Computed values

1. clean Ru(0001), reaction Ru(EtCp)(dmpd) → C14H19Ru* + H* (by C-H scission; Ru(EtCp)(dmpd) = (2,4-dimethylpentadienyl)(ethylcyclopentadienyl)ruthenium) at a full inhibitor layer of acetylacetone (enol) (bound by Hacac → C5H7O2* + ½ H2; 2.5 per nm²), less one molecule per cell,, supercell area 1.57 nm², p_gas = 10 Pa: transition-state theory on r²SCAN+rVV10 (remark: not checked against measurements; assumes that the H is carried off; with estimated vibrations) log10 of the net rate per site in s⁻¹, ignoring competing reactions (150 °C) 4.2, log10 of the net rate per site in s⁻¹, ignoring competing reactions (250 °C) 4.1, log10 of the net rate per site in s⁻¹, ignoring competing reactions (350 °C) 3.8
2. the aqueous equilibrium [Zn(C2H6O7P2)(H2O)4] ⇌ [Zn(C2H5O7P2)(H2O)4]⁻ + H⁺, ligand, in any protonation state: 1-hydroxyethane-1,1-diphosphonate: ωB97M-V/C-PCM//B3LYP-D4 with no outer waters and a literature proton hydration energy (remark: the same calculation in ωB97M-V/SMD missed its lab check) pKa at 25 °C 3.7
3. clean Al(111), O atom (bonded to 3 Al of the surface) of adsorbed atomic O, surface coverage 0.91 nm⁻²: PBEsol ΔSCF on r²SCAN+rVV10 geometries (remark: not checked against measurements) core-level O 1s binding-energy shift (relative to O bonded to 2 H in gaseous H2O, after adding the adsorbate-free surface's work function) -4.76 eV
4. initially bare Cu(111), after adding 9.1 Cl per nm², one impact of a neutral 50 eV Ar atom, incident along the normal, aimed at a point 0.1 Å from the middle of the widest gap between the top atoms, on a line that passes 0.09 Å from Cu 0.5 Å below the top and 1.39 Å from Cu 2.5 Å below the top, slab at 0 K: r²SCAN+rVV10 on r²SCAN geometries (remark: not checked against measurements; the pseudopotentials make the closest collision's repulsion too high; collision chains can meet their periodic images in this cell; one trajectory, not a mean) lasting energy change (of the relaxed slab and whatever left it, at rest, over the untouched slab and the free projectile) 4.13 eV
5. polar Pca2₁ phase of ZrO2 with 12.5 cat.% Y and 6.25 cat.% W, zero pressure, one Zr26Y4W2O64 SQS: PBEsol (remark: not checked against measurements) Hill bulk modulus 182 GPa, Hill shear modulus 91 GPa
6. isolated slab with 5 metal-atom layers built from bulk ferroelectric Pca21 Hf0.5Zr0.5O2 in the (111) orientation, polar axis: c, ordering: alternate Hf and Zr planes, adsorbate loading per face: 3 H2O per 45 Å²: LDA on r²SCAN+rVV10 geometries (remark: not checked against measurements) energy of the crystal that it was cut from relative to the bulk monoclinic (P21/c) phase 43.3 meV per cation
7. amorphous InGaZnO4 with a low mass density of 4.75 g cm⁻³, In atom (with a share of the trapped electrons; neighbours O at 2.03, 2.11 and 2.18 Å; nearest metal In at 2.72 Å; 3.72 Å from the defect) at interstitial H (charge -1; as a hydroxyl; nearest metals Zn at 2.6 Å, Zn at 2.6 Å, In at 2.7 Å, Ga at 2.8 Å and Ga at 3.1 Å): HSE06 on r²SCAN geometries (remark: such values missed their lab check, which had only other elements; a learned potential made the glass; metals trap two of the electrons, and in HSE06 such forms are almost never as stable as charge +1) quadrupole coupling C_Q of ¹¹⁵In -349 MHz, field-gradient asymmetry η 0.22
8. strontium-substituted ZrO2 in the ferroelectric o-phase (Pca21) with a cation doping level of 6.25%, a compensating vacancy concentration of 3.12% of O sites and sequential dopant filling of adjacent (001) cation layers, unstrained Zr30Sr2O62 supercell: r2SCAN (remark: not checked against measurements) lattice constant a 5.289 Å, lattice constant b 5.099 Å, lattice constant c 5.147 Å
9. beta-gallium(III) oxide, interstitial N, M_tot = 1 μ_B at q = 0, M_tot = 0 μ_B at q = -1, metastable state at q = -1: HISS (remark: the host also self-traps holes; such values missed their lab check) vertical emission energy if radiative (hole capture at charge -1) 3.01 eV
10. pristine Ru(0001) compared to a-HfO2 with a surface OH density of 6.7 per nm², initial uptake of (cyclopentadienyl)tris(dimethylamido)hafnium after the inhibitor butylphosphonic acid (100 Pa; a layer with a one-molecule gap in each cell wherever it stays), p_precursor = 10 Pa: transition-state theory on rev-vdW-DF2//r²SCAN+rVV10 (no better than guessing on published processes) (remark: this method missed its lab check on sticking probabilities; first steps on ideal surfaces, not a film's selectivity; one patch of a glass that a learned potential made; this approach missed its lab check on selectivity; uptake on HfO2 is rough; uptake on Ru(0001) is rough) log10 of the uptake rate on Ru(0001) over that on HfO2 (150 °C) -29.6, log10 of the uptake rate on Ru(0001) over that on HfO2 (250 °C) -24.0
11. a free-standing (111) film of 5 cation layers cut from polar orthorhombic (Pca21) HfO2, polar axis c, with 1 × (OH⁻ added on the positive face and H⁺ added on the negative face) per 45 Å² cell: r²SCAN+rVV10 (remark: not checked against measurements) mean bond length of O bound to 2 cations (at the polarization's positive face) 2.02 Å, mean Bader charge of O bound to 2 cations (at the polarization's positive face) -1.28 e, mean bond length of O bound to 3 cations (at the polarization's positive face) 2.16 Å, mean Bader charge of O bound to 3 cations (at the polarization's positive face) -1.33 e, mean bond length of O bound to 4 cations (at the polarization's positive face) 2.18 Å, mean Bader charge of O bound to 4 cations (at the polarization's positive face) -1.34 e
12. gas-phase reaction AlBr3 + H2S → AlBr2(SH) + HBr: ωB97M-V magnitude of the transition state's imaginary frequency 380 cm-1, S-H distance in the transition state (breaking bond) 1.920 Å, Al-Br distance in the transition state (breaking bond) 2.580 Å, Br-H distance in the transition state (forming bond) 1.559 Å, Al-S distance in the transition state (forming bond) 2.265 Å